{"compound": "rock-salt yttrium monosulfide", "space_group": "#225", "method": "r2SCAN meta-GGA", "energy of formation [eV per atom]": -2.26}
{"compound": "BiCdSe2Cl", "space_group": "C2/m", "method": "r2SCAN+rVV10", "energy of formation [eV per atom]": -0.78}
{"compound": "YMoSbO6", "space_group": "#29", "method": "GGA-PBEsol", "energy of formation [eV per atom]": -2.32}
{"compound": "Zr2MoTc3", "space_group": "#166", "method": "GGA-PBEsol", "energy of formation [eV per atom]": -0.26}
{"compound": "LN-type zinc metastannate", "method": "r2SCAN+rVV10", "energy of formation [eV per atom]": -1.82}
{"compound": "ZnAsP", "space_group": "Pna21", "method": "r2SCAN meta-GGA", "energy of formation [eV per atom]": -0.25}
{"compound": "LuPdIn", "space_group": "#189", "method": "r2SCAN meta-GGA", "energy of formation [eV per atom]": -0.86}
{"compound": "BaYTe2", "space_group": "R-3m", "method": "r2SCAN+rVV10", "energy of formation [eV per atom]": -1.82}
{"compound": "VMnGe", "space_group": "#216", "method": "r2SCAN meta-GGA", "energy of formation [eV per atom]": -0.05}
{"compound": "Sc2IrIn", "space_group": "#123", "method": "r2SCAN meta-GGA", "energy of formation [eV per atom]": -0.83}
{"compound": "o-MAX TiMo2AlC2", "method": "r2SCAN meta-GGA", "energy of formation [eV per atom]": -0.52}
{"compound": "LiBaCl3", "space_group": "#127", "method": "HSE06 hybrid DFT", "energy of formation [eV per atom]": -2.39}
{"compound": "Ti5Ru6Sb3", "space_group": "#160", "method": "r2SCAN meta-GGA", "energy of formation [eV per atom]": -0.63}
{"compound": "RhCuH2", "space_group": "P-6m2", "method": "r2SCAN meta-GGA", "energy of formation [eV per atom]": 0.07}
{"compound": "NbMoB3", "space_group": "#63", "method": "r2SCAN meta-GGA", "energy of formation [eV per atom]": -0.67}
{"compound": "Ag2Cu2Ga6O9", "space_group": "#11", "method": "r2SCAN meta-GGA", "energy of formation [eV per atom]": -1.60}
{"compound": "Cs2SnH2F4", "space_group": "C2/m", "method": "r2SCAN+rVV10", "energy of formation [eV per atom]": -2.15}
{"compound": "LaCoBeSi2", "space_group": "#107", "method": "r2SCAN meta-GGA", "energy of formation [eV per atom]": -0.41}
{"compound": "neodymium vanadate", "space_group": "#14", "method": "r2SCAN meta-GGA", "energy of formation [eV per atom]": -3.22}
{"compound": "AlRhO3", "space_group": "#194", "method": "r2SCAN meta-GGA", "energy of formation [eV per atom]": -2.12}
{"compound": "RbSeO2F", "space_group": "#9", "method": "r2SCAN meta-GGA", "energy of formation [eV per atom]": -1.65}
{"compound": "CsNa2PS4", "space_group": "#121", "method": "r2SCAN+rVV10", "energy of formation [eV per atom]": -1.10}
{"compound": "Lu2AlSi2", "space_group": "#71", "method": "r2SCAN meta-GGA", "energy of formation [eV per atom]": -0.73}
{"compound": "LiCaVO4", "space_group": "#74", "method": "r2SCAN meta-GGA", "energy of formation [eV per atom]": -2.81}